Simulation summary

Q: What does r2SCAN+rVV10 give for the titanium tin oxide Ti3SnO (Pm-3m, cubic)?
A: The magnetic moment per atom is 0.65 μ_B/atom.

Q: What does DFT-r2SCAN give for the lead titanium oxide Pb4TiO6 (Cc, monoclinic)?
A: The magnetic moment per atom is 0.00 μ_B/atom.

Q: What does DFT-HSE06 give for Cu3POSe3 (Cm)?
A: The magnetic moment per atom is 0.00 μ_B/atom.

Q: What does DFT-HSE06 give for the barium indium niobium oxide Ba4InNbO8 (Cmmm, orthorhombic)?
A: The magnetic moment per atom is 0.00 μ_B/atom.

Q: What does B3LYP give for SiSeS (P2_1/c, monoclinic)?
A: The magnetic moment per atom is 0.00 μ_B/atom.

Task: estimate the DFT-r2SCAN result for Sr2GeN2 (Cmce).
Answer: magnetic moment per atom 0.00 μ_B/atom

Q: What does r2SCAN+rVV10 give for Mg2ZnS3 (Cc)?
A: The magnetic moment per atom is 0.00 μ_B/atom.

Task: estimate the r2SCAN+rVV10 result for the indium sulfide In2S (P-3m1, trigonal).
Answer: magnetic moment per atom 0.00 μ_B/atom

Task: estimate the r2SCANh result for ordered Mg0.75Zn0.25Se (Pmn2_1, orthorhombic).
Answer: magnetic moment per atom 0.00 μ_B/atom

Q: What does DFT-r2SCAN give for Fe4Ni5 (I4/mmm)?
A: The magnetic moment per atom is 1.64 μ_B/atom.

Q: What does DFT-r2SCAN give for the manganese arsenide Mn5As4 (Cmc2_1, orthorhombic)?
A: The magnetic moment per atom is 0.41 μ_B/atom.

Task: estimate the DFT-r2SCAN result for intermetallic Y4MgIr (F-43m, cubic).
Answer: magnetic moment per atom 0.00 μ_B/atom

Task: estimate the DFT-HSE06 result for the zirconium oxide ZrO2 (C2/m, monoclinic).
Answer: magnetic moment per atom 0.00 μ_B/atom

Task: estimate the DFT-r2SCAN result for the tin vanadium oxide SnV4O12 (C2, monoclinic).
Answer: magnetic moment per atom 0.00 μ_B/atom

Q: What does DFT-r2SCAN give for intermetallic Mn2Fe3Al3 (Immm, orthorhombic)?
A: The magnetic moment per atom is 0.00 μ_B/atom.

Q: What does r2SCAN+rVV10 give for ordered AcTe0.5Se0.5 (R-3m, rhombohedral)?
A: The magnetic moment per atom is 0.00 μ_B/atom.